DFT (PBE) predicts that Zr2HfBa3O9 [Cmmm] (remark: doubtful: it includes the strain energy of another functional's geometry) has a formation energy of -3.3 eV/atom.
PET-OMat-S (machine-learned potential) predicts that EuSnN2 [P3m1] has a formation energy of -0.4 eV/atom.
DFT-LDA gives Al2TiLaO6 [I-42m] (remark: doubtful: it includes the strain energy of another functional's geometry) a formation energy of -3.3 eV/atom.
SevenNet-0 (machine-learned potential) gives ZrTi2SiO8 [P-1] a formation energy of -2.9 eV/atom.
MACE-MPA-0+D3(BJ) (machine-learned potential) predicts that NaLiTa2O6 [R32] has a formation energy of -2.9 eV/atom.
DFT-LDA gives K3NaLi4S4 [P-43m] a formation energy of -1.2 eV/atom.
r2SCAN meta-GGA gives Sn2Si3Ge5 [R3m] (remark: doubtful: it includes the strain energy of another functional's geometry) a formation energy of 0.1 eV/atom.
DFT-LDA predicts that SnAsBr [P3m1] (remark: doubtful: it includes the strain energy of another functional's geometry) has a formation energy of -0.3 eV/atom.